Relaxed structures from a DFT study of Si2H6 adsorbed on Co/Si-terminated CoSi(100) precovered with 2.6 acac per nm²

They can include metastable forms and reference structures, such as a clean host or a free molecule. Learned potentials proposed many of the starting structures, and made any amorphous part.

A slab (C20Co64H34O8Si66), relaxed in rev-vdW-DF2 with the first 64 atoms held:
192
Lattice="12.4992 0 0 0 12.4992 0 0 0 30" pbc="T T F"
Co 0 2.219 6
Co 6.25 2.219 6
Co 3.125 5.344 6
Co 9.374 5.344 6
Co 0 8.469 6
Co 6.25 8.469 6
Co 3.125 11.594 6
Co 9.374 11.594 6
Si 0.983 0 6.055
Si 7.232 0 6.055
Si 4.107 3.125 6.055
Si 10.357 3.125 6.055
Si 0.983 6.25 6.055
Si 7.232 6.25 6.055
Si 4.107 9.374 6.055
Si 10.357 9.374 6.055
Si 4.687 0.58 6.874
Si 10.937 0.58 6.874
Co 2.468 1.562 6.929
Co 8.718 1.562 6.929
Si 1.562 3.704 6.874
Si 7.812 3.704 6.874
Co 5.593 4.687 6.929
Co 11.842 4.687 6.929
Si 4.687 6.829 6.874
Si 10.937 6.829 6.874
Co 2.468 7.812 6.929
Co 8.718 7.812 6.929
Si 1.562 9.954 6.874
Si 7.812 9.954 6.874
Co 5.593 10.937 6.929
Co 11.842 10.937 6.929
Co 4.687 2.468 8.21
Co 10.937 2.468 8.21
Co 1.562 5.593 8.21
Co 7.812 5.593 8.21
Co 4.687 8.718 8.21
Co 10.937 8.718 8.21
Co 1.562 11.842 8.21
Co 7.812 11.842 8.21
Si 0.58 1.562 8.264
Si 6.829 1.562 8.264
Si 3.704 4.687 8.264
Si 9.954 4.687 8.264
Si 0.58 7.812 8.264
Si 6.829 7.812 8.264
Si 3.704 10.937 8.264
Si 9.954 10.937 8.264
Co 5.344 0 9.139
Co 11.594 0 9.139
Si 3.125 0.983 9.084
Si 9.374 0.983 9.084
Co 2.219 3.125 9.139
Co 8.469 3.125 9.139
Si 0 4.107 9.084
Si 6.25 4.107 9.084
Co 5.344 6.25 9.139
Co 11.594 6.25 9.139
Si 3.125 7.232 9.084
Si 9.374 7.232 9.084
Co 2.219 9.374 9.139
Co 8.469 9.374 9.139
Si 0 10.357 9.084
Si 6.25 10.357 9.084
Co 0.006 2.221 10.413
Co 6.271 2.22 10.419
Co 3.14 5.361 10.422
Co 9.387 5.355 10.418
Co 0.014 8.458 10.423
Co 6.244 8.457 10.433
Co 3.145 11.604 10.401
Co 9.399 11.614 10.418
Si 0.988 0.013 10.456
Si 7.241 0.004 10.483
Si 4.105 3.127 10.496
Si 10.347 3.124 10.508
Si 0.978 6.249 10.504
Si 7.233 6.247 10.5
Si 4.101 9.333 10.543
Si 10.356 9.357 10.499
Si 4.713 0.579 11.262
Si 10.952 0.567 11.3
Si 1.569 3.673 11.316
Si 7.824 3.693 11.324
Co 5.599 4.648 11.298
Co 11.841 4.642 11.312
Si 4.697 6.827 11.305
Si 10.936 6.81 11.3
Co 8.733 7.789 11.347
Si 1.57 9.935 11.289
Si 7.847 9.927 11.308
Co 5.611 10.849 11.35
Co 11.845 10.898 11.29
Co 2.494 1.548 11.356
Co 8.737 1.56 11.389
Co 2.491 7.785 11.396
Co 1.594 11.866 12.506
Co 7.868 11.853 12.544
Co 4.728 2.495 12.61
Co 10.969 2.468 12.623
Co 1.576 5.534 12.57
Co 7.849 5.578 12.585
Co 10.988 8.716 12.623
Si 0.586 1.565 12.748
Si 3.688 11.006 12.705
Si 6.85 1.577 12.796
Si 6.887 7.78 12.845
Co 4.714 8.685 12.828
Si 9.989 10.936 12.838
Si 3.71 4.616 12.886
Si 9.967 4.661 12.895
Si 0.621 7.813 12.869
Co 5.35 6.174 13.337
Co 11.623 6.193 13.341
Co 5.396 12.459 13.275
Si 0.111 10.318 13.422
Co 11.658 12.424 13.383
Co 2.169 2.988 13.529
Si 3.188 6.997 13.542
Co 8.523 9.289 13.458
Co 2.243 9.391 13.476
Si 6.418 10.326 13.5
Si 3.327 0.876 13.567
Si 9.561 0.874 13.622
Co 8.401 3.057 13.552
Si 0.057 4.052 13.588
Si 6.296 4.067 13.554
Si 9.485 7.14 13.63
C 4.811 9.167 14.936
O 5.644 10.334 15.025
H 0.254 0.282 15.238
O 2.81 0.809 15.206
C 1.811 1.796 15.193
C 8.079 1.936 15.243
O 2.732 7.188 15.198
C 3.398 9.515 15.226
O 9.139 1.011 15.289
O 8.494 9.793 15.332
H 6.661 0.305 15.392
O 6.213 4.237 15.401
O 9.176 6.962 15.37
C 2.379 8.54 15.367
O 0.106 4.19 15.452
C 2.24 3.135 15.598
C 8.406 3.323 15.613
H 6.525 8.028 15.603
H 3.233 10.512 15.654
C 0.537 1.214 15.779
C 6.843 1.293 15.848
H 5.934 1.899 15.766
H 12.183 1.9 15.788
H 4.976 7.127 15.766
C 5.455 8.114 15.839
H 3.241 3.217 16.035
C 1.281 4.084 16.02
C 7.356 4.189 16.03
H 0.321 8.236 15.973
H 9.388 3.48 16.072
H 11.663 6.166 16.079
C 1.233 8.742 16.322
C 9.963 7.389 16.359
H 1.013 9.813 16.44
C 9.059 9.726 16.453
H 0.771 0.902 16.814
H 1.613 6.037 16.772
H 7.063 1.115 16.916
H 7.405 6.133 16.896
C 10.927 6.381 16.875
H 5.367 8.461 16.889
C 9.894 8.647 16.895
H 9.19 11.81 16.91
H 10.432 5.419 17.075
C 1.562 5.006 17.155
C 7.452 5.081 17.219
H 1.5 8.332 17.315
C 8.822 10.886 17.384
H 7.736 11.013 17.515
H 2.513 4.762 17.642
H 8.368 4.913 17.794
H 11.458 6.727 17.771
H 10.489 8.83 17.792
H 6.576 4.9 17.863
H 0.744 4.95 17.889
H 9.297 10.744 18.364
H 12.057 9.06 19.695
Si 12.047 8.678 21.14
H 12.265 7.203 21.234
H 8.885 8.53 21.474
H 0.683 9.371 21.818
H 9.762 10.735 21.974
Si 10.005 9.27 22.127
H 10.015 8.936 23.582

A slab (C20Co64H34O8Si66), relaxed in rev-vdW-DF2 with the first 64 atoms held:
192
Lattice="12.4992 0 0 0 12.4992 0 0 0 30" pbc="T T F"
Co 0 2.219 6
Co 6.25 2.219 6
Co 3.125 5.344 6
Co 9.374 5.344 6
Co 0 8.469 6
Co 6.25 8.469 6
Co 3.125 11.594 6
Co 9.374 11.594 6
Si 0.983 0 6.055
Si 7.232 0 6.055
Si 4.107 3.125 6.055
Si 10.357 3.125 6.055
Si 0.983 6.25 6.055
Si 7.232 6.25 6.055
Si 4.107 9.374 6.055
Si 10.357 9.374 6.055
Si 4.687 0.58 6.874
Si 10.937 0.58 6.874
Co 2.468 1.562 6.929
Co 8.718 1.562 6.929
Si 1.562 3.704 6.874
Si 7.812 3.704 6.874
Co 5.593 4.687 6.929
Co 11.842 4.687 6.929
Si 4.687 6.829 6.874
Si 10.937 6.829 6.874
Co 2.468 7.812 6.929
Co 8.718 7.812 6.929
Si 1.562 9.954 6.874
Si 7.812 9.954 6.874
Co 5.593 10.937 6.929
Co 11.842 10.937 6.929
Co 4.687 2.468 8.21
Co 10.937 2.468 8.21
Co 1.562 5.593 8.21
Co 7.812 5.593 8.21
Co 4.687 8.718 8.21
Co 10.937 8.718 8.21
Co 1.562 11.842 8.21
Co 7.812 11.842 8.21
Si 0.58 1.562 8.264
Si 6.829 1.562 8.264
Si 3.704 4.687 8.264
Si 9.954 4.687 8.264
Si 0.58 7.812 8.264
Si 6.829 7.812 8.264
Si 3.704 10.937 8.264
Si 9.954 10.937 8.264
Co 5.344 0 9.139
Co 11.594 0 9.139
Si 3.125 0.983 9.084
Si 9.374 0.983 9.084
Co 2.219 3.125 9.139
Co 8.469 3.125 9.139
Si 0 4.107 9.084
Si 6.25 4.107 9.084
Co 5.344 6.25 9.139
Co 11.594 6.25 9.139
Si 3.125 7.232 9.084
Si 9.374 7.232 9.084
Co 2.219 9.374 9.139
Co 8.469 9.374 9.139
Si 0 10.357 9.084
Si 6.25 10.357 9.084
Co 0.005 2.221 10.413
Co 6.27 2.221 10.42
Co 3.14 5.362 10.422
Co 9.387 5.356 10.418
Co 0.013 8.458 10.422
Co 6.244 8.457 10.433
Co 3.144 11.605 10.401
Co 9.399 11.615 10.418
Si 0.988 0.014 10.455
Si 7.241 0.005 10.482
Si 4.105 3.128 10.496
Si 10.347 3.124 10.507
Si 0.978 6.249 10.504
Si 7.233 6.246 10.5
Si 4.101 9.334 10.542
Si 10.356 9.358 10.498
Si 4.711 0.581 11.262
Si 10.95 0.568 11.3
Si 1.568 3.673 11.316
Si 7.824 3.694 11.324
Co 5.598 4.649 11.299
Co 11.839 4.642 11.312
Si 4.696 6.828 11.305
Si 10.936 6.811 11.299
Co 8.734 7.789 11.346
Si 1.569 9.936 11.288
Si 7.846 9.928 11.305
Co 5.609 10.85 11.348
Co 11.843 10.898 11.289
Co 2.494 1.548 11.357
Co 8.736 1.56 11.388
Co 2.49 7.785 11.396
Co 1.592 11.867 12.505
Co 7.867 11.854 12.542
Co 4.727 2.497 12.612
Co 10.966 2.469 12.624
Co 1.574 5.534 12.57
Co 7.85 5.578 12.585
Co 10.987 8.715 12.621
Si 0.583 1.565 12.747
Si 3.686 11.007 12.703
Si 6.848 1.577 12.797
Si 6.883 7.78 12.839
Co 4.711 8.686 12.827
Si 9.987 10.938 12.838
Si 3.708 4.617 12.887
Si 9.966 4.659 12.896
Si 0.62 7.813 12.867
Co 5.348 6.175 13.339
Co 11.622 6.194 13.341
Co 5.395 12.459 13.275
Co 8.52 9.289 13.449
Si 0.108 10.32 13.421
Co 11.657 12.426 13.384
Co 2.166 2.989 13.53
Si 3.185 6.997 13.543
Co 2.241 9.392 13.474
Si 6.416 10.328 13.496
Si 3.326 0.878 13.567
Si 9.561 0.872 13.625
Co 8.4 3.055 13.554
Si 0.054 4.051 13.589
Si 6.296 4.067 13.558
Si 9.486 7.138 13.626
C 4.81 9.168 14.932
O 5.644 10.334 15.021
H 0.246 0.283 15.228
O 2.808 0.809 15.205
C 1.807 1.794 15.192
C 8.076 1.933 15.244
O 2.727 7.192 15.197
C 3.399 9.517 15.222
O 9.134 1.004 15.292
O 8.47 9.783 15.319
H 6.647 0.31 15.387
O 6.215 4.233 15.402
O 9.177 6.979 15.367
C 2.377 8.545 15.363
O 0.1 4.184 15.452
C 2.236 3.132 15.601
C 8.407 3.318 15.619
H 6.524 8.023 15.595
H 3.236 10.515 15.65
C 0.533 1.21 15.776
C 6.839 1.293 15.849
H 5.933 1.904 15.778
H 12.181 1.897 15.793
H 4.973 7.127 15.759
C 5.454 8.113 15.833
H 3.237 3.214 16.037
C 1.276 4.081 16.019
C 7.359 4.188 16.03
H 11.665 6.206 16.036
H 0.315 8.263 15.969
H 9.389 3.471 16.08
C 1.234 8.755 16.32
C 9.962 7.416 16.354
H 1.031 9.828 16.444
C 9.009 9.727 16.453
H 0.77 0.887 16.807
H 1.602 6.04 16.763
H 7.064 1.106 16.916
H 7.423 6.138 16.885
C 10.952 6.424 16.853
H 5.369 8.458 16.883
C 9.866 8.668 16.901
H 9.166 11.795 16.97
C 1.556 5.01 17.148
H 10.475 5.458 17.082
C 7.459 5.087 17.214
H 1.498 8.336 17.31
C 8.712 10.876 17.38
H 7.624 11.043 17.379
H 2.508 4.771 17.636
H 11.506 6.79 17.725
H 8.373 4.914 17.793
H 10.448 8.86 17.803
H 6.58 4.918 17.858
H 0.738 4.95 17.883
H 9.067 10.705 18.405
H 7.821 0.914 19.707
H 9.332 2.695 20.357
Si 8.159 1.881 20.796
H 6.999 2.804 20.993
H 9.783 12.286 22.558
Si 8.652 0.734 22.783
H 7.464 12.452 23.239
H 9.038 1.691 23.864

A slab (C20Co64H28O8Si64), relaxed in rev-vdW-DF2 with the first 64 atoms held:
184
Lattice="12.4992 0 0 0 12.4992 0 0 0 27.5" pbc="T T F"
Co 0 2.219 6
Co 6.25 2.219 6
Co 3.125 5.344 6
Co 9.374 5.344 6
Co 0 8.469 6
Co 6.25 8.469 6
Co 3.125 11.594 6
Co 9.374 11.594 6
Si 0.983 0 6.055
Si 7.232 0 6.055
Si 4.107 3.125 6.055
Si 10.357 3.125 6.055
Si 0.983 6.25 6.055
Si 7.232 6.25 6.055
Si 4.107 9.374 6.055
Si 10.357 9.374 6.055
Si 4.687 0.58 6.874
Si 10.937 0.58 6.874
Co 2.468 1.562 6.929
Co 8.718 1.562 6.929
Si 1.562 3.704 6.874
Si 7.812 3.704 6.874
Co 5.593 4.687 6.929
Co 11.842 4.687 6.929
Si 4.687 6.829 6.874
Si 10.937 6.829 6.874
Co 2.468 7.812 6.929
Co 8.718 7.812 6.929
Si 1.562 9.954 6.874
Si 7.812 9.954 6.874
Co 5.593 10.937 6.929
Co 11.842 10.937 6.929
Co 4.687 2.468 8.21
Co 10.937 2.468 8.21
Co 1.562 5.593 8.21
Co 7.812 5.593 8.21
Co 4.687 8.718 8.21
Co 10.937 8.718 8.21
Co 1.562 11.842 8.21
Co 7.812 11.842 8.21
Si 0.58 1.562 8.264
Si 6.829 1.562 8.264
Si 3.704 4.687 8.264
Si 9.954 4.687 8.264
Si 0.58 7.812 8.264
Si 6.829 7.812 8.264
Si 3.704 10.937 8.264
Si 9.954 10.937 8.264
Co 5.344 0 9.138
Co 11.594 0 9.138
Si 3.125 0.983 9.084
Si 9.374 0.983 9.084
Co 2.219 3.125 9.138
Co 8.469 3.125 9.138
Si 0 4.107 9.084
Si 6.25 4.107 9.084
Co 5.344 6.25 9.138
Co 11.594 6.25 9.138
Si 3.125 7.232 9.084
Si 9.374 7.232 9.084
Co 2.219 9.374 9.138
Co 8.469 9.374 9.138
Si 0 10.357 9.084
Si 6.25 10.357 9.084
Co 0.011 2.216 10.417
Co 6.264 2.216 10.42
Co 3.145 5.359 10.427
Co 9.39 5.351 10.416
Co 0.017 8.465 10.422
Co 6.247 8.462 10.435
Co 3.132 11.605 10.411
Co 9.396 11.608 10.423
Si 0.986 0.015 10.476
Si 7.234 0 10.489
Si 4.109 3.116 10.492
Si 10.346 3.11 10.501
Si 7.236 6.246 10.491
Si 0.985 6.263 10.477
Si 4.103 9.345 10.544
Si 10.357 9.358 10.496
Si 4.687 0.585 11.278
Si 10.957 0.557 11.298
Co 2.482 1.56 11.344
Si 1.582 3.674 11.314
Si 7.825 3.682 11.319
Co 5.606 4.644 11.293
Co 11.839 4.646 11.286
Si 4.707 6.835 11.298
Si 10.943 6.808 11.298
Co 8.733 7.788 11.344
Si 7.846 9.925 11.316
Si 1.575 9.952 11.299
Co 11.856 10.889 11.293
Co 8.736 1.548 11.384
Co 2.495 7.796 11.379
Co 5.605 10.858 11.364
Co 1.58 5.581 12.542
Co 10.973 2.448 12.62
Co 4.721 2.501 12.625
Co 7.844 5.571 12.57
Co 10.984 8.698 12.616
Co 1.588 11.897 12.564
Co 7.859 11.85 12.555
Si 3.678 11.025 12.717
Si 0.612 1.54 12.848
Si 6.843 1.573 12.797
Si 3.722 4.641 12.798
Si 6.886 7.78 12.837
Co 4.718 8.682 12.827
Si 9.978 10.921 12.828
Si 9.958 4.655 12.868
Si 0.615 7.816 12.857
Co 5.358 6.17 13.333
Co 5.361 12.479 13.293
Si 0.054 4.046 13.396
Co 11.635 6.167 13.361
Si 0.111 10.309 13.433
Co 11.643 12.409 13.372
Co 2.217 3.03 13.507
Co 8.41 3.05 13.539
Si 3.193 6.997 13.521
Co 8.521 9.273 13.475
Co 2.243 9.381 13.468
Si 6.414 10.334 13.514
Si 9.553 0.854 13.61
Si 6.306 4.059 13.56
Si 9.47 7.108 13.593
Si 3.251 0.931 13.659
C 4.815 9.135 14.93
O 5.639 10.311 15.04
C 8.114 1.935 15.239
O 2.733 7.146 15.174
C 3.4 9.469 15.217
O 9.169 1.006 15.282
O 9.211 6.897 15.334
H 6.69 0.319 15.388
O 2.983 0.511 15.37
O 2.304 3.507 15.375
O 6.249 4.246 15.406
C 2.384 8.494 15.36
O 8.565 9.681 15.379
C 8.442 3.323 15.601
H 11.777 6.039 15.649
H 6.538 8.017 15.605
H 3.214 10.467 15.623
H 5.007 7.081 15.72
H 5.987 1.919 15.804
C 5.463 8.077 15.824
C 6.886 1.298 15.857
H 0.322 8.218 15.937
C 7.402 4.199 16.018
H 9.428 3.477 16.052
C 10.135 7.273 16.222
C 1.241 8.682 16.316
C 9.249 9.604 16.433
C 3.507 0.918 16.515
C 2.895 3.388 16.481
H 1.048 9.751 16.484
C 11.151 6.23 16.558
H 10.668 5.268 16.788
H 2.976 5.513 16.76
C 10.135 8.524 16.782
H 4.823 11.745 16.763
H 7.127 1.102 16.919
H 7.432 6.153 16.864
H 5.35 8.395 16.88
H 9.427 11.69 16.871
C 3.521 2.21 16.994
C 7.522 5.106 17.194
H 1.494 8.209 17.284
C 4.078 12.308 17.349
C 2.864 4.607 17.372
H 11.819 6.525 17.376
C 9.115 10.765 17.384
H 10.83 8.707 17.602
H 8.05 10.892 17.634
H 3.277 11.598 17.613
H 8.468 4.971 17.73
H 1.877 4.664 17.863
H 6.681 4.906 17.878
H 3.989 2.33 17.972
H 3.632 4.569 18.156
H 4.534 0.184 18.273
H 9.695 10.629 18.306
